Computed values

An O atom (bonded to 1 Ga and 2 Zn; 3.99 Å from the defect) at interstitial H (charge +1; as a hydroxyl; nearest metals Zn at 2.4 Å, Zn at 2.4 Å, Zn at 2.6 Å, Ga at 2.8 Å and Zn at 2.8 Å) in a-In–Ga–Zn–O with cation ratio In:Ga:Zn = 1:3:6 was studied in HSE06 on r2SCAN geometries (remark: such values missed their lab check; a learned potential made the glass; includes a lasting rearrangement of the glass; the sign means little, as η is near 1), where its quadrupole coupling C_Q of ¹⁷O equals 4.52 MHz.
An O atom (bonded to 3 In and 1 Zn; 3.31 Å from the defect) at an O vacancy holding one H (charge -1; as H on metal; the missing O was bonded to 4 In; nearest metals In at 1.7 Å, In at 2.4 Å, In at 2.5 Å, In at 2.5 Å and Zn at 2.8 Å) in amorphous In-Zn oxide (In:Zn = 2:1) was studied in HSE06 on r2SCAN geometries (remark: such values missed their lab check; a learned potential made the glass; it may ionize in a larger cell; metals trap two of the electrons, and in HSE06 such forms are almost never as stable as charge +1; includes a lasting rearrangement of the glass; the sign means little, as η is near 1), where its quadrupole coupling C_Q of ¹⁷O equals 1.65 MHz.
Within HSE06 on r2SCAN geometries, an O atom (bonded to 1 In and 3 Zn; to 3 Zn without the defect; 2.45 Å from the defect) at interstitial H (charge -1; as H on metal; nearest metals Zn at 1.6 Å, Zn at 1.7 Å, Zn at 2.8 Å, Zn at 3.1 Å and Zn at 3.2 Å) in In-Zn-O in the amorphous phase (In:Zn at. ratio 1:3) (remark: such values missed their lab check; a learned potential made the glass; usually not the lowest form at this charge; includes a lasting rearrangement of the glass) is found to have a quadrupole coupling C_Q of ¹⁷O of 2.54 MHz.
An O atom (bonded to 3 Ga; 3.37 Å from the defect) at an O vacancy holding one H (charge +1; as H on metal; the missing O was bonded to 2 Ga and 1 Zn; nearest metals Ga at 1.6 Å, Zn at 2.3 Å, Ga at 2.8 Å, Ga at 2.8 Å and Ga at 3.2 Å) in Ga-Zn-O in the amorphous phase (Ga:Zn at. ratio 5:1) was studied in LAK on r2SCAN geometries (remark: such values missed their lab check; a learned potential made the glass), where its quadrupole coupling C_Q of ¹⁷O equals 4.08 MHz.
Within LAK on r2SCAN geometries, an O atom (bonded to 3 In; 3.14 Å from the defect) at an O vacancy holding two H (charge +2; as one H on metal and a hydroxyl; the missing O was bonded to 4 In; nearest metals In at 2.1 Å, In at 2.3 Å, In at 2.5 Å, In at 2.6 Å and Ga at 3.3 Å) in a-In–Ga–Zn–O with cation ratio In:Ga:Zn = 4:1:1 (remark: such values missed their lab check; a learned potential made the glass) is found to have a quadrupole coupling C_Q of ¹⁷O of 5.54 MHz.
Within HSE06 on r2SCAN geometries, an O atom (of a hydroxyl; neighbours Ga at 1.85 Å (which has 4 O), Zn at 1.97 Å (4 O); H at 0.971 Å; 0.97 Å from the defect) at interstitial H (charge +1; as a hydroxyl; nearest metals Ga at 2.4 Å, Zn at 2.6 Å, Ga at 2.7 Å, Zn at 2.9 Å and Ga at 3.1 Å) in amorphous Ga-Zn oxide (Ga:Zn = 1:1) (remark: such values missed their lab check; a learned potential made the glass) is found to have a quadrupole coupling C_Q of ¹⁷O of 7.10 MHz and a field-gradient asymmetry η of 0.79.
Within LAK on r2SCAN geometries, an O atom (bonded to 1 In and 2 Zn; to 1 In and 3 Zn without the defect; 3.05 Å from the defect) at an O vacancy holding one H (charge +1; as H on metal; the missing O was bonded to 1 In and 3 Zn; nearest metals In at 2.0 Å, Zn at 2.1 Å, Zn at 2.3 Å, Zn at 3.1 Å and Zn at 3.2 Å) in In-Zn-O in the amorphous phase (In:Zn at. ratio 1:5) (remark: such values missed their lab check; a learned potential made the glass) is found to have a quadrupole coupling C_Q of ¹⁷O of 4.86 MHz.
An O atom (bonded to 1 In and 2 Ga at 1.80 to 2.10 Å) in a-In–Ga–Zn–O with cation ratio In:Ga:Zn = 2:3:1 (quenched sample no. 6, free of defects) was studied in HSE06 on r2SCAN geometries (remark: such values missed their lab check; a learned potential made the glass), where its quadrupole coupling C_Q of ¹⁷O equals 4.91 MHz.
Within LAK on r2SCAN geometries, an O atom (bonded to 4 Zn; 2.98 Å from the defect) at an O vacancy (charge +2; the missing O was bonded to 4 Zn; nearest metals Zn at 2.0 Å, Zn at 2.4 Å, Zn at 2.8 Å, Zn at 2.8 Å and Zn at 3.1 Å) in In-Zn-O in the amorphous phase (In:Zn at. ratio 1:2) (remark: such values missed their lab check; a learned potential made the glass; includes a lasting rearrangement of the glass) is found to have a quadrupole coupling C_Q of ¹⁷O of 1.84 MHz.
Within HSE06 on r2SCAN geometries, an O atom (bonded to 1 In and 2 Ga at 1.83 to 2.27 Å) in amorphous In-Ga-Zn oxide (In:Ga:Zn = 1:4:1) (defect-free, quenched sample 5) (remark: such values missed their lab check; a learned potential made the glass) is found to have a quadrupole coupling C_Q of ¹⁷O of 5.65 MHz.
An O atom (bonded to 2 In and 2 Zn; 3.08 Å from the defect) at an O vacancy holding one H (charge -1; as H on metal; the missing O was bonded to 2 In and 2 Zn; nearest metals Zn at 1.7 Å, In at 2.2 Å, Zn at 2.3 Å, In at 2.6 Å and Zn at 3.7 Å) in amorphous In-Ga-Zn oxide (In:Ga:Zn = 3:1:1) was studied in HSE06 on r2SCAN geometries (remark: such values missed their lab check; a learned potential made the glass; it may ionize in a larger cell; metals trap two of the electrons, and in HSE06 such forms are almost never as stable as charge +1), where its quadrupole coupling C_Q of ¹⁷O equals 3.64 MHz.
An O atom (bonded to 1 In, 1 Ga and 1 Zn; 3.92 Å from the defect) at an O vacancy (charge 0; the missing O was bonded to 1 In and 2 Ga; nearest metals Ga at 1.6 Å, Ga at 1.6 Å, In at 2.9 Å, Ga at 3.1 Å and Zn at 3.1 Å) in a-In–Ga–Zn–O with cation ratio In:Ga:Zn = 1:2:1 was studied in HSE06 on r2SCAN geometries (remark: such values missed their lab check; a learned potential made the glass), where its quadrupole coupling C_Q of ¹⁷O equals -5.12 MHz.